Crystal & Space group & System & Theory & Result \\
\hline
monoclinic ordered Ti$_{0.5}$Zr$_{0.5}$N & C2/m & - & DFT-LDA & DOS within ~0.4 eV of E$_{F}$ 0.368 states/eV per atom \\
monoclinic CuSnBaSe$_{3}$ & P2$_{1}$/m & +2% biaxial strain in the (010) plane & BEEF-vdW & DOS within ~0.4 eV of E$_{F}$ 0.488 states/eV per atom \\
orthorhombic Cu$_{3}$Co & Cmcm & spins up-up-down-down & HISS & DOS within ~0.4 eV of E$_{F}$ 0.265 states/eV per atom; maximum spin magnetic moment on a single atom 1.924 μB \\
Pt10SnPb & Pmmm & - & HSE & DOS within ~0.4 eV of E$_{F}$ 0.586 states/eV per atom \\